Computed values

formula & space group & theory & result \\
\hline
Ca₂VPt₃Si₄ & P-4m2 & r2SCAN & computed SOC-corrected band gap 0.00 eV \\
LaMn₃Ga₄O₁₂ & Im-3 & r2SCAN+U & modulus of elasticity in shear 109 GPa; elastic modulus (E) 280 GPa; Poisson ratio 0.28; theoretical density 6.31 g/cm^3; B 212 GPa; AU 0.01 \\
VCo5Ni6 & Immm & HSE06 & computed energy gap 0.00 eV \\
TaNiRuIr & Pmmm & r2SCAN & electronic density of states N(EF) with SO coupling 0.54 per eV per atom; cohesive energy Ec including the spin-orbit interaction 6.61 eV atom⁻¹ \\
Sc₃PtAuIn₃ & P-6 & r2SCAN & unscreened free-carrier plasma energy ħω_p 4.13 eV; lowest unscreened intraband plasma energy over electric-field directions 2.98 eV; ħω of the lowest plasmon 12.54 eV; localized surface plasmon resonance quality factor −ε1/ε2 at 633 nm 0.22; solar absorptance of an opaque sample 39 %; daylight transmittance of a 10 nm film 25 % \\
Mn₂O₃F & Amm2 & r2SCAN+U & B/G 1.96; compressional wave velocity 7.12 km s⁻¹; shear sound velocity 3.92 km s⁻¹; mean sound velocity vm 4.37 km s⁻¹; TD 596 K; minimum lattice thermal conductivity κ_min 1.7 W/(m K) \\
Sr3Pt4Zn4 & Immm & r2SCAN & C11 88.4 GPa; C12 48.8 GPa; C13 63.0 GPa; C22 128 GPa; C23 84.1 GPa; C33 132 GPa \\
AgMnCrCl₆ & P-31c & HSE06 & computed energy gap 2.80 eV \\
Ag₂HgGeS₄ & I-42m & r2SCAN & average Ag Bader charge 0.45 e; average Hg Bader charge 0.62 e; average Ge Bader charge 1.42 e; average S Bader charge -0.73 e \\
Fr₄CdBi₂ & R-3m & r2SCAN+rVV10 & E(VB) − E(VB−1) 0.28 eV \\
LaMg₈Pd₄ & I4/mmm & r2SCAN & plasma frequency ωp 3.65 eV; vF,rms 4.57 ×10⁵ m/s; electrical resistivity times electron MFP 18.3 ×10⁻¹⁶ Ω m²; minimum plasma frequency 3.13 eV; largest principal value of ωp 3.89 eV; ρλ product along the best axis 16.7 ×10⁻¹⁶ Ω m² \\
Sr₃PdIn₃Sn₂ & P-62m & r2SCAN & plasma frequency ωp 3.28 eV; vF,rms 5.54 ×10⁵ m/s; electrical resistivity times electron MFP 26.9 ×10⁻¹⁶ Ω m²; minimum plasma frequency 3.03 eV; largest principal value of ωp 3.40 eV; ρλ product along the best axis 26.5 ×10⁻¹⁶ Ω m² \\
LaNi₄P₃ & P4/mmm & r2SCAN & first-neighbor distance r(Ni–P) 2.22 Å; first-neighbor distance r(La–P) 3.14 Å \\
Mg(XeF₂)₂(AsF₆)₂ & Pbam & r2SCAN+rVV10 & heat of formation -2.09 eV atom⁻¹ \\
PuV4N4 & I4/m & r2SCAN & mean atomic volume 10.7 Å3/atom \\
RhTeAt & C2/m & r2SCAN+rVV10 & n(Rh 4d) per atom summed over filled states 8.3; normalized first moment of the occupied Rh 4d projected density of states about the VBM -2.59 eV; n(Te 5s) per atom summed over filled states 1.8; normalized first moment of the occupied Te 5s projected density of states about the VBM -11.68 eV; n(Te 5p) per atom summed over filled states 4.0; normalized first moment of the occupied Te 5p projected density of states about the VBM -3.42 eV \\
Rh₃Zn₄ & R-3 & r2SCAN & N_4d(EF) of Rh in states/(eV·Rh atom) 0.63; N_3d(EF) of Zn in states/(eV·Zn atom) 0.014 \\
K₂Cr₂UTe₆ & C2/m & r2SCAN+rVV10 & electron m* (∥ a) 0.70 m0; electron effective mass along [010] 0.92 m0; me* (⊥ ab) 12 m0 \\
TiMo2S4 & C2/m & r2SCAN & average Ti Bader charge 1.53 e; average Mo Bader charge 1.21 e; average S Bader charge -0.99 e \\
La₃Y₅O₁₂ & P1 & r2SCAN & C44 56.7 GPa; C55 51.0 GPa; C66 50.4 GPa; C14 -1.8 GPa; C15 -1.0 GPa; C16 -1.0 GPa \\
Rh₂CuBi & Fm-3m & r2SCAN & average Rh Bader charge -0.39 e; average Cu Bader charge 0.19 e; average Bi Bader charge 0.60 e \\
FeCo₅Ir₆ & P2/m & r2SCAN & average Fe Bader charge 0.79 e; average Co Bader charge 0.48 e; average Ir Bader charge -0.53 e \\
MnPuI6 & P-31m & HSE06 & computed energy gap 1.10 eV \\
Na2LuMoO4(PO4) & Ibca & r2SCAN & average Na Bader charge 0.91 e; average Lu Bader charge 2.29 e; average Mo Bader charge 2.71 e; average P Bader charge 3.88 e; average O Bader charge -1.34 e \\